1. rutile O₂Ti (P4₂/mnm, #136), substitutional magnesium impurity at the titanium site neighboring a substitutional magnesium impurity at the titanium site (Mg_Ti–Mg_Ti), charge -1, spin 1/2, about C1 symmetry, nucleus: Ti with 6 O at 1.80 to 2.16 Å, 2.16 Å from the atom with the most spin: hybrid DFT (HSE06) (remark: this charge is never the stable one) d contribution to the site's PAW-sphere spin magnetisation -0.006 electrons